First-principles data

ωB97M-V without VV10//ωB97X-D3(BJ) predicts that gaseous CuF(vtms) (name: fluoro(vinyltrimethylsilane)copper) has a molecular dipole moment of 5.87 D.
scalar-relativistic r²SCAN gives an isolated Y⁰–Xe⁰ atom pair (lowest electronic state found, positive when Xe carries the partial positive charge) a dipole moment at a separation of 3.75 Å of 1.35 D.
scalar-relativistic r²SCAN predicts that an isolated H⁰–Al⁰ atom pair (lowest electronic state found, positive when Al carries the partial positive charge) has a dipole moment at a separation of 0.25 Å of -0.14 D, a dipole moment at a separation of 0.3 Å of -0.13 D, a dipole moment at a separation of 0.35 Å of -0.10 D, a dipole moment at a separation of 0.4 Å of -0.08 D, a dipole moment at a separation of 0.45 Å of -0.06 D and a dipole moment at a separation of 0.5 Å of -0.05 D.
PBE0-D3(BJ) predicts that gaseous Pt(CH3)2(cod) (cod: 1,5-cyclooctadiene) has a permanent dipole moment of 3.68 D, an orbital energy of the HOMO, ε_HOMO of -6.27 eV, a calculated energy gap between the HOMO and LUMO of 5.40 eV, a ZPE of 673.0 kJ mol⁻¹ and a S°(298 K) of 458 J/(mol K).